First-principles data

CdCu$_{3}$SbS$_{5}$ [P3] by r2SCAN+rVV10 -> magnetic moment per atom 0.0 μB/atom
Mn3PtSb2 [I-42d] by DFT (r2SCAN) -> magnetic moment per atom 0.8 μB/atom
Li4V3Mo5N12 [P321] by DFT (r2SCAN) (remark: the magnetic order is undecided) -> magnetic moment per atom 0.1 μB/atom
SnLu$_{2}$O$_{4}$ [P2$_{1}$/c] by r2SCAN+rVV10 -> magnetic moment per atom 0.0 μB/atom